When YAsTe (Pnma) is calculated with r2SCAN+D4, the V/N is 25 A^3/atom. We ran r2SCAN+U on CoCs₂O₃ (Cmcm) and found that its mass per unit volume is 4.61 g/cm³ and its energy relative to the most stable decomposition products is 19 meV/atom. We ran r2SCAN+rVV10 on chalcopyrite LiInSe2 (I-42d) and found that its bulk modulus B0 is 36 GPa. When CuInTe2 (I-42d) is calculated with HSE06 with spin-orbit coupling, the difference between the direct and fundamental band gaps (HSE06+SOC) is 0.00 eV and the HSE06 energy gap without minus with spin-orbit interaction is 0.25 eV.